Computed values

NaIrTe2 (P63/mmc)
functional: PBE0
computed Eg: 1.7 eV

Cu1 Pd1 Ti2 (P4/mmm, tetragonal), constrained to the Sc₂PdCu lattice
functional: MGGAC
computed Eg: 0.0 eV

SrMgSn3 (I-4m2)
functional: hybrid DFT (HSE06)
computed Eg: 0.0 eV

Ge2 Hf1 O8 Pb1 (Pmmm, orthorhombic), constrained to the HfSnGe₂O₈ lattice
functional: evGW0@r2SCAN
computed Eg: 2.5 eV

TeSbBr (P3m1)
functional: r2SCAN+D4
computed Eg: 1.0 eV

FeCo4Mn (P6/mmm), +1.2% uniaxial strain along [0001]
functional: PBEsol+SOC
remark: doubtful
computed Eg: 0.0 eV

LaHf2Ni (P4/mmm)
functional: DFT (PBEsol)
computed Eg: 0.0 eV

Ge1 K2 S3 Se1 Th1 (Pm, monoclinic)
functional: DFT (r2SCAN)
computed Eg: 2.0 eV